Compound; System; Theory; Remark; Smallest bonded Si–Ni distance [Å]; Largest bonded Si–Ni distance [Å]; d_Si-Si [Å]; Length of the Si-C bond to the adsorbed species [Å]
clean NiSi(010) (Pnma setting, b the shortest axis); "surface Si atom (bonded to 4 Ni and Si, and to C of the adsorbate; 0.2 Å above the adsorbate-free surface's top heavy atom) beside reacted ZnEt2 (split into C2H5Zn (on Ni and Si) and C2H5 (on Si)), surface coverage 0.44 nm⁻²"; r2SCAN+rVV10; "the thin slab distorts; the surface is metastable, as it has a lower form; other products may be lower"; 2.28; 2.46; 2.50; 1.90